First-principles data

r2SCAN predicts that tetragonal Zn2GdPrAs2O2 (space group P4mm) has an energy separation to the next valence band of the same spin of 0.00 eV.